At the rev-vdW-DF2//r2SCAN+rVV10 level, the reaction O-H* + ZrCl4 → O-ZrCl3* + HCl (first ligand exchange) on chlorinated α-Al2O3(0001) surface: 5.1 terminal Cl per nm², 5.1 bridging OH per nm² (cell area 1.37 nm²) (remark: not checked against measurements) shows an adsorption energy before reaction (negative if bound) of -0.33 eV, a reaction energy (from the separated reactants to the separated products) of 1.27 eV, a reaction energy (from the separated reactants to the separated products, at the best site found) of 1.02 eV and a reaction energy (from the separated reactants to the adsorbed products, before desorption) of 1.56 eV.